DFT results

polar orthorhombic (Pca21) Hf0.5Zr0.5O2 with La on 6.25% of the cation sites, Ge on 3.12% of the cation sites and compensating vacancies on 1.56% of the O sites (stress-free, one quasi-random Zr15Hf14La2GeO63 cell) was studied in r2SCAN+rVV10, where its density equals 7.891 g/cm³ and its effective polar phonon frequency equals 292 cm-1.

Tricarbonyl(trimethylenemethane)ruthenium adsorbed on a full inhibitor layer of 3-hexyne (bound by hexyne + H* → C6H11*; 2.8 per nm²), less one molecule per cell, on Cu2O(100) with 5.6 bridging OH per nm² (a model of copper's native oxide) (1.43 nm² cell) was studied in transition-state theory on optB88-vdW//r2SCAN+rVV10 (remark: not checked against measurements; with estimated vibrations), where its Arrhenius activation energy of molecular desorption (250 °C) equals 0.90 eV, its log10 of the rate constant of molecular desorption in s⁻¹ (150 °C) equals 6.8, its log10 of the rate constant of molecular desorption in s⁻¹ (250 °C) equals 8.9 and its log10 of the rate constant of molecular desorption in s⁻¹ (350 °C) equals 10.3.

Within r2SCAN-D4//ωB97X-D3(BJ), vapor-phase SiH₂ insertion into a bond of CoCl₂ producing Co(SiH₂Cl)Cl (remark: the same calculation in ωB97M-V missed its lab check on transition metals' reaction enthalpies; the bond is only partly broken in the product) is found to have a reaction enthalpy at 298 K of -203.9 kJ/mol.

Within optB88-vdW//rev-vdW-DF2, the reaction Ti(CH3)2Cl2* → Ti(CH3)Cl2* + CH3* on Al-terminated Al3Ti(110) (remark: this method puts whole depositions too far uphill) is found to have a reaction energy (each species adsorbed separately) of 0.29 eV.

[Co(CH₂N₅)(H₂O)₅]²⁺ in aqueous solution (octahedral, quintet, ligand bound by 1 ring N; ligand, in any protonation state: 5-aminotetrazolate) was studied in B3LYP-D4/C-PCM with no outer waters (remark: a ligand is largely a radical, so the oxidation state is only formal), where its O-H bond length of the most positive H equals 0.972 Å, its zero-point energy equals 460.9 kJ/mol and its coordination number of Co equals 6.

Within ωB97M-V//r2SCAN+rVV10, the reaction O-H* + HfCp2Me2 → O-Hf(C5H5)2Me* + CH4 (first ligand exchange) on m-HfO₂(1̄11) surface with mixed hydroxylation, 2.3 bridging and 2.3 terminal OH per nm² (slab model with a 1.31 nm² lateral cell) (remark: r2SCAN+rVV10 missed its lab check on barriers) is found to have an activation barrier (from the adsorbed state) of 0.53 eV, a transition-state energy (relative to the separated reactants) of -0.77 eV, a reverse barrier (from the adsorbed products) of 2.23 eV and an overall barrier (largest rise from any state to a later one, desorption included) of 0.53 eV.

HF-induced splitting of SiH₃-SnH₃ (SiGeSn model cluster) at its Si–Sn bond under aqueous conditions (with 3 extra explicit water molecules and 1 M etchant, via an associative route) was studied in LC-ωPBE-D3(BJ)/SMD//B3LYP-D4 (remark: this method missed its lab check; rough, as its top isn't a saddle), where its Gibbs energy barrier at 25 °C (largest rise from the reactants or any minimum reached first) equals 101.7 kJ/mol and its log10 of the Eyring rate per bond in s⁻¹ (25 °C, 1 mol/L of etchant) equals -5.0.

single Nb atom on free-standing graphene with a six-atom vacancy (one ring removed) whose 6 edge atoms are each terminated by one F was studied in r2SCAN+rVV10 (remark: this method missed its lab check; a lower state that displaces an atom of the sheet isn't counted), where its binding energy (at its deepest site, against the free atom, positive if bound) equals 1.70 eV, its energy relative to bulk Nb (at its deepest site) equals 5.06 eV and its energy relative to an adatom on the pristine sheet (at its deepest site) equals -0.46 eV.

Co_4 adsorbed on O-for-N substituted TiN(111) (the next N layer fully replaced by O) (most stable flat-lying geometry) was studied in r2SCAN+rVV10 (remark: an idealized termination), where its shortest Co-Co distance within the cluster equals 2.20 Å, its shortest distance to a surface O atom equals 1.87 Å, its net Bader charge on the cluster equals 1.65 e, its net Hirshfeld spin moment on the cluster equals 8.4 μB and its adhesion energy against the free cluster frozen in this shape (positive if bound) equals 4.41 eV.

zirconium ruthenium phosphide [No. 62] (geometry optimized at the r²SCAN level, axis convention b < a < c) was studied in r2SCAN with spin–orbit coupling + Boltzmann transport with a constant mean free path (remark: the same calculation in r2SCAN missed its lab check), where its apparent carrier density from the size of the mean Hall coefficient at 295 K equals 25.1 ×10²² cm⁻³ and its Hall mobility at 295 K per nm of mean free path equals 0.141 cm²/(V s).

tungsten monocarbide [No. 187] (WC-type, uniaxial tension along [21̄1̄0], other stress components relaxed) was studied in RPBE, where its true tensile stress (at 1% tensile strain) equals 5.70 GPa, its true tensile stress (at 2.5% tensile strain) equals 13.6 GPa, its true tensile stress (at 5% tensile strain) equals 25.0 GPa, its true tensile stress (at 7.5% tensile strain) equals 34.6 GPa, its true tensile stress (at 10% tensile strain) equals 42.8 GPa and its true tensile stress (at 12.5% tensile strain) equals 49.1 GPa.

MoF₆ on the (110) surface of molybdenum precovered with 10.7 NH species per nm² (slab area 1.12 × 10⁻¹⁴ cm² per cell) was studied in RPBE//rev-vdW-DF2 (remark: the same calculation in rev-vdW-DF2 missed its lab check on clean surfaces), where its adsorption energy (negative if bound) equals -1.52 eV and its change in adsorption energy from the clean surface (positive if weaker) equals -0.06 eV.

Within r2SCAN+rVV10, the reaction P-O + HF → P-F + H-O of one molecule with one P-O bond in amorphous phosphosilicate with a 1:8 phosphorus-to-silicon atom ratio (represented by Si₃₂P₄O₇₄) (product structure for a typical bond of length 1.57 Å, where the P under attack has 4 O neighbors and the departing O has 1 P and 1 Si, at 132° to the bond) (remark: the glass is a bond-switching model) is found to have a distance from the attacked P to the leaving O of 2.89 Å, a distance from the attacked P to the molecule's F of 1.55 Å, a distance from the molecule's F to the transferred H of 3.94 Å and a distance from the leaving O to the transferred H of 0.98 Å.

the dissociation step *Rh(CH₂CHCH₂)(CO) → *Rh(CO) + *CH₂CHCH₂ on the (110) facet of RhAl terminated by both Al and Rh was studied in RPBE//rev-vdW-DF2 (remark: this method puts whole depositions too far uphill), where its reaction energy (each species adsorbed separately) equals 0.53 eV.

Within r2SCAN+rVV10//rev-vdW-DF2, CH₂CH₂OH* → CH₂CHOH* + H* on Co(0001) (remark: the same calculation in rev-vdW-DF2 missed its lab check) is found to have an activation barrier from the adsorbed reactant of 0.39 eV.

Within transition-state theory on r2SCAN+rVV10, the reaction Ga-O + H2 → Ga-H + H-O of one molecule with one Ga-O bond in amorphous-phase InGaZnO₄ (at one 2.13 Å bond picked for a low transition state, with the attacked Ga bonded to 5 O, and the leaving O to 2 Zn, 1 In and 1 Ga at angles of 93°, 121° and 129° to the bond) (remark: not checked against measurements; a learned potential made the glass; reducing the cations instead may be far more favourable; no tunnelling or back reaction) is found to have a log10 of the prefactor in s⁻¹ (including the zero-point term, 25 °C) of 13.4, a log10 of the prefactor in s⁻¹ (including the zero-point term, 400 °C) of 12.9 and a log10 of the prefactor in s⁻¹ (including the zero-point term, 900 °C) of 12.7.

Rh on Al's site in RuAl [Pm-3m] was studied in DFT (PBEsol) (remark: not checked against measurements), where its formation energy relative to that of Rh's most stable site (extreme Ru-rich limit, where a native defect costs no energy) equals 1.00 eV, its formation energy relative to that of Rh's most stable site (extreme Al-rich limit, where a native defect costs no energy) equals 3.27 eV and its formation energy relative to that of Rh's most stable site (chemical potentials midway between their two extremes) equals 2.14 eV.

A substitutional tin atom paired with a substitutional gallium atom in elemental silicon (charge 0, spin 1/2, about C3v symmetry, nucleus: Si with 4 Si at 2.35 to 2.36 Å, 5.97 Å from the atom with the most spin, mean of 3 alike) was studied in r2SCAN on HSE06 geometries (remark: probably depends on the cell's size), where its net spin on the atom (in its Voronoi cell) equals 0.027 electrons.

Within RPBE//r2SCAN+rVV10, the reaction Ga* + 3 F* + 2 Sn(acac)2(g) → Ga vacancy + GaF(acac)2(g) + 2 SnF(acac)(g) at a top Ga atom (originally bonded to 5 F) on amorphous GaF₃ model (periodic surface cell, 1.39 nm² in area) (remark: r2SCAN+rVV10 missed its lab check on which materials etch; one site of one small amorphous model) is found to have an overall reaction energy per atom removed of 0.11 eV.

Within DFT (PBEsol), the band of the bend of OH bonded to two Al (the 3rd highest in wavenumber of 3 such; one mode per cell) at the reacting site after the step O-H* + Hf(OMe)4 → O-Hf(OMe)3* + MeOH on (0001)-oriented α-Al₂O₃ with a hydroxylated surface (15.3 bridging OH sites/nm²) (computational cell 1.4 nm² in area) (remark: not checked against measurements; the product may have lower forms; rough, from few k-points) is found to have an infrared intensity (per cell, summed over both in-plane directions) of 76 km/mol.

Within DFT (r2SCAN), a Zn atom (bonded to 5 O; 3.39 Å from the defect) at an O vacancy (charge 0; the missing O was bonded to 1 In and 3 Ga; nearest metals Ga at 1.4 Å, Ga at 1.5 Å, Ga at 2.4 Å, In at 2.4 Å and Ga at 3.2 Å) in amorphous In-Ga-Zn oxide (In:Ga:Zn = 1:3:2) (remark: such values missed their lab check; a learned potential made the glass) is found to have a quadrupole coupling C_Q of ⁶⁷Zn of -17.4 MHz and a field-gradient asymmetry η of 0.39.

Within hybrid DFT (HSE06), (La, Ta) co-doped monoclinic HfO₂ (P21/c) with 12.5% La and 12.5% Ta on the cation sites (zero external stress, random alloy modelled by one Hf₂₄La₄Ta₄O₆₄ SQS) (remark: not checked against measurements) is found to have a shortest edge of the pseudocubic cell of 5.191 Å, a middle edge of the pseudocubic cell of 5.226 Å and a longest edge of the pseudocubic cell of 5.384 Å.

A substitutional lithium impurity at the carbon site in 4H-carborundum [No. 186] (polytype 4H, site C(k), defect charge +3, Li off-site after relaxation, similar to interstitial + adjacent vacancy, free-carrier scattering excluded, 1E20 defects/cm3, temperature 300 K, relaxation-time approx.) was studied in PBEsol (partly with r2SCAN force constants) + T-matrix and Boltzmann transport (remark: the same calculation in r2SCAN missed its lab check on dopants that give free carriers; the defect's scattering is probably a little low; from a small supercell, whose images affect the defect strongly), where its phonon frequency (below which 50% of the heat is carried) equals 2.3 THz and its phonon mean free path (below which 50% of the heat is carried) equals 1800 nm.

Within r2SCAN+rVV10, polar orthorhombic (Pca21) ZrO2 with Mg on 3.12% of the cation sites and compensating vacancies on 1.56% of the O sites (clamped to the polar phase's (111) plane at -2% biaxial strain, in its own lowest orientation, one quasi-random Zr31MgO63 cell) is found to have a mean Bader charge of Mg of 1.77 e, a mean Bader charge of Zr of 2.68 e and a mean Bader charge of O of -1.35 e.